DFT results

crystal & system & functional & remark & Al 2p3/2 BE (vs. E_vac of the adsorbate-free surface, one-point calibration to experiment) [eV] \\
\hline
amorphous Al2O3 bearing 7.2 OH groups per square nanometer & surface Al atom (bonded to 5 O, and to N of the adsorbate; 1.9 Å below the adsorbate-free surface's top heavy atom) beside intact adsorbed imidazole, coverage 0.90 per nm² & PBEsol ΔSCF on r2SCAN+rVV10 geometries & one small patch, and a learned potential made the glass; the surface is metastable, as it has a lower form; its calibration, in a metal, may not carry over & 79.37 \\